First-principles data

When GaN(0001) with 5.7 × 10¹⁴ HCl/cm² adsorbed on an initial termination of 75% Ga–NH2 and 25% Ga–NH3 (1.05 nm² supercell) is calculated with HSE06//r2SCAN+rVV10 (remark: a rebuilt layer, which a real surface needn't reach; the polar slab has an unscreened field), the E_VBM − E_vac for the upper half of the slab is -6.76 eV and the conduction band edge of the slab's upper half on the absolute (vacuum) scale is -2.79 eV.